First-principles data

* In4SbTe3 [I4/mmm]: SOGGA (remark: doubtful: it includes the strain energy of another functional's geometry) ΔHf -0.21 eV per atom
* Ta5W [Cmmm], (010) surface, 13.8 Å film: PET-OMat-S (machine-learned potential) surface energy per unit area 2.27 J m-2
* gold(0001) slab [R-3m, rhombohedral], 4.8 Å film: PBEsol+D3(BJ) (remark: doubtful) work function Φ 5.67 eV [expt.: Au (phase not stated): work function 5.1 eV (measured in UHV)]
* Zr5FeSb3 [P63/mcm, hexagonal], substitutional lead on the antimony site (Pb_{Sb}), 1 in 12: r2SCAN meta-GGA density of states within about 0.4 eV of the Fermi energy 0.608 states/eV per atom, degree of spin polarisation around EF 6.06 %, total magnetic moment per cell 6.396 μ_B, largest atomic spin magnetic moment 2.459 μ_B
* InAl2BP4 [Amm2], Ge substituting for B, 1 in 4: WC (remark: doubtful: it includes the strain energy of another functional's geometry) substitution energy E_sub -0.93 eV
* BaSn2Te3(110) slab [Pmc21, orthorhombic], 4.1 Å film: BEEF-vdW (remark: doubtful: it includes the strain energy of another functional's geometry) surface energy per unit area 0.23 J m-2
* BaPt2AsSb(010) slab [P21/m, monoclinic], 9.3 Å film: r2SCAN+rVV10 work function Φ 3.79 eV
* CaAg2SiSe4(100) slab [I222, orthorhombic], 7.0 Å film: HISS E_vac − E_CBM 3.96 eV
* Sc2InGa4AlAs8 [Pm, monoclinic]: HSE06 hybrid DFT ΔHf -0.57 eV per atom
* L12 NbRu3 [Pm-3m, cubic], substitutional cadmium on the ruthenium site (Cd_{Ru}), 1 in 24: DFT (PBEsol) (remark: doubtful) substitution energy E_sub 0.65 eV
* CsNaPb2Br6 [R3, rhombohedral], neutral lead vacancy defect (Vac_{Pb}) (site 2 of 2), 40-atom cell: revTPSS (remark: doubtful) total magnetic moment per cell 0.500 μ_B, largest atomic spin magnetic moment 0.047 μ_B
* Ba2Pt8As [Cm], K substituting for Ba, 1 in 6: r2SCAN meta-GGA density of states within about 0.4 eV of the Fermi energy 0.491 states/eV per atom